First-principles data

| Compound | Symmetry | Case | Functional | Remark | Result |
|---|---|---|---|---|---|
| tetragonal B5N4As | I-4m2 | - | HSE06 | - | calculated energy gap 0.75 eV |
| rhombohedral InSbO3 | R3m | - | r²SCAN | - | ε(0) 9.1 |
| orthorhombic Au3TaSe2Te2 | Cmm2 | - | GW (G₀W₀@r²SCAN) | - | calculated smallest direct gap 1.795 eV |
| tetragonal Ti2Cu3Ga | P4/mmm | constrained to the Ti2Ru3Ga lattice | r²SCAN+SOC | - | net magnetization 0.26 Bohr magnetons per atom |
| In3AlSb3As | Cm | - | LDA | - | mean atomic volume 30.7 Å^3/atom |
| Ti3ReAu2 | P4/mmm | - | r²SCAN | - | mean atomic volume 16.4 Å^3/atom |
| orthorhombic CuAg | Pmmn | - | r²SCAN+SOC | - | density of states within about 0.2 eV of the Fermi energy 0.283 states/eV per atom; average band velocity magnitude at EF 10.33 10⁵ m/s; arithmetic mean of the Voigt and Reuss shear moduli 29.61 GPa; isotropic Young's modulus in the Voigt–Reuss–Hill (VRH) scheme 82.26 GPa; Poisson's ratio (Voigt–Reuss–Hill average) 0.389; longitudinal sound velocity vl (polycrystalline) 4.087 km s⁻¹ |
| D019 MoIr3 | - | - | PBEsol+SOC | doubtful: it includes the strain energy of another functional's geometry | heat of formation -0.35 eV/atom |